Q: What does PBEsol give for a film, in (11-20) orientation, of Pt2Ag intermetallic (about 12 Å thick ({110} on the underlying cubic axes))?
A: The work function is 5.00 eV.

Task: estimate the PBEsol result for a (10-11) slab of rhombohedral Nb4Rh intermetallic (space group R-3m) (11.4 Å film).
Answer: work function 3.79 eV